{"formula": "kesterite-type Cu2S4SnZn", "case": "substitutional Mo on the Zn site (Mo_Zn), site fraction 1/4", "xc": "DFT (r2SCAN)", "remark": "doubtful: a missing or small moment may come from starting with too little spin, or none", "total spin moment ms of the cell [μ_B]": 0.000, "largest local magnetic moment (spin contribution) [μ_B]": 0.000}